DFT results

We ran PBE+D3(BJ) on BiSb3Te6 [R3m, rhombohedral] and found that its cell parameter a is 4.301 Å, its unit-cell edge length c is 59.93 Å, its ρ_calc is 6.954 g cm⁻³ and its mean nearest-neighbor separation is 3.049 Å. We ran PBE on ordered Ge0.9375Si0.0625 [P3m1, trigonal] (ε_biax = -2.4% in the (0001) plane) and found that its cell parameter a is 3.961 Å, its unit-cell edge length c is 26.84 Å, its ρ_calc is 5.088 g cm⁻³, its mean nearest-neighbor separation is 2.446 Å, its shortest bond length from Si to its first coordination sphere is 2.427 Å and its maximum distance from Si to its first-shell neighbors is 2.445 Å. We ran PBE on Al2CS [R3m, rhombohedral] (ε_biax = -3% in the (0001) plane) and found that its cell parameter a is 3.352 Å, its unit-cell edge length c is 18.46 Å, its ρ_calc is 2.720 g cm⁻³, its mean nearest-neighbor separation is 2.019 Å, its shortest bond length from C to its first coordination sphere is 1.907 Å and its maximum distance from C to its first-shell neighbors is 1.972 Å. When Sc2GaAlO6 [P-6m2, hexagonal] ([0001] axis strained uniaxially by -0.8%) is calculated with PBEsol, the cell parameter a is 3.262 Å, the unit-cell edge length c is 11.52 Å, the ρ_calc is 4.421 g cm⁻³, the mean nearest-neighbor separation is 1.934 Å, the shortest bond length from Ga to its first coordination sphere is 1.884 Å and the maximum distance from Ga to its first-shell neighbors is 1.954 Å. We ran PBEsol on YNb [P-6m2, hexagonal] and found that its cell parameter a is 3.151 Å, its unit-cell edge length c is 5.232 Å, its ρ_calc is 6.711 g cm⁻³, its mean nearest-neighbor separation is 3.151 Å and its shortest interatomic distance involving Nb is 3.151 Å. Measurements on Pt2Si (α, ZrH2 type, I4/mmm) at ambient pressure find a density of 15.196 g/cm³ (at 34 at.% Si, X-ray density). When diplatinum silicide (Pt2Si) [P63/mmc, hexagonal] (external pressure of 4 GPa) is calculated with PBEsol, the cell parameter a is 4.081 Å, the unit-cell edge length c is 5.957 Å, the ρ_calc is 16.17 g cm⁻³, the mean nearest-neighbor separation is 2.500 Å, the shortest bond length from Pt to its first coordination sphere is 2.356 Å and the maximum distance from Pt to its first-shell neighbors is 2.979 Å. When Fe2BiSb2O7 [P21] is calculated with PBE+U, the cell parameter a is 5.938 Å, the length of lattice vector b is 5.864 Å, the unit-cell edge length c is 9.908 Å and the conventional-cell β is 104.4 degrees. When unstrained TaSi2 (CrSi2 type, hexagonal, P6222) is measured, a = 4.782, c = 6.569 Å. When unstrained TaSi2 (P6222) is measured, the density is 9.1 g/cm³ (ceramic, 298 K). We ran PBEsol on C40 tantalum disilicide [P6422, hexagonal] (ε_biax = -2.25% in the (11-20) plane) and found that its cell parameter a is 4.698 Å, its unit-cell edge length c is 6.407 Å, its ρ_calc is 9.491 g cm⁻³, its mean nearest-neighbor separation is 2.518 Å, its shortest bond length from Si to its first coordination sphere is 2.500 Å and its maximum distance from Si to its first-shell neighbors is 3.318 Å. We ran r2SCAN+D3(BJ) on TiSn3Se8 [P2/m, monoclinic] (ε_biax = +0.75% in the (100) plane) and found that its cell parameter a is 6.114 Å, its length of lattice vector b is 7.611 Å, its unit-cell edge length c is 6.599 Å, its ρ_calc is 5.601 g cm⁻³, its mean nearest-neighbor separation is 2.645 Å and its shortest bond length from Sn to its first coordination sphere is 2.695 Å. We ran PBE on Li2TaNbO6 [P4/m, tetragonal] (external pressure of 5 GPa) and found that its cell parameter a is 5.353 Å, its unit-cell edge length c is 3.912 Å, its ρ_calc is 5.685 g cm⁻³, its mean nearest-neighbor separation is 2.044 Å, its shortest bond length from Ta to its first coordination sphere is 1.956 Å and its maximum distance from Ta to its first-shell neighbors is 1.982 Å. We ran r2SCAN on W2CuAl5 [P4/mmm, tetragonal] and found that its cell parameter a is 3.760 Å, its unit-cell edge length c is 8.179 Å, its ρ_calc is 8.130 g cm⁻³, its mean nearest-neighbor separation is 2.659 Å, its shortest bond length from Cu to its first coordination sphere is 2.659 Å and its maximum distance from Cu to its first-shell neighbors is 2.713 Å. When ordered Ta0.5Nb0.5Al3 [C2/m, monoclinic] (ε_biax = +2.4% in the (001) plane) is calculated with PBEsol, the cell parameter a is 9.578 Å, the length of lattice vector b is 11.75 Å, the unit-cell edge length c is 7.593 Å, the ρ_calc is 5.593 g cm⁻³, the mean nearest-neighbor separation is 2.723 Å and the shortest bond length from Al to its first coordination sphere is 2.719 Å.